Calculations on LiAlS2 (lithium aluminum disulfide) (space group R-3m) with DFT (LDA) (remark: without LO-TO splitting) yield a highest optical phonon frequency at Γ of 474 cm-1.